When the reaction O-SiMe3* + H → O-SiMe2(CH2)* + H2 (hydrogen abstraction by a radical; following O-H* + SiMe3(NMe2) → O-SiMe3* + HNMe2; the grafted Si is bonded to one O of the surface) on α-cristobalite SiO2(101) with 4.9 single silanols per nm² (1.63 nm² cell) is calculated with ωB97M-V//r²SCAN+rVV10 (remark: not checked against measurements), the E_ads before reaction (negative = bound) is 0.04 eV, the reaction energy ΔE, separated reactants → separated products is -0.04 eV, the E_rxn with the gaseous product still adsorbed, relative to the separated reactants is -0.07 eV and the desorption energy of the volatile product is 0.02 eV.

When the reaction SiH2Br2(g) → SiH2Br* + Br* (dissociative adsorption) at the two atoms of one dimer (bare Si and bare Si) on otherwise H-covered Si(001)-2×1 (2.36 nm² cell) is calculated with HSE06-D3(BJ)//r²SCAN+rVV10 with a ωB97M-V cluster correction (remark: not checked against measurements), the adsorption energy E_ads of the reactant (negative = exothermic) is -0.62 eV and the reaction energy relative to the separated reactants is -2.70 eV.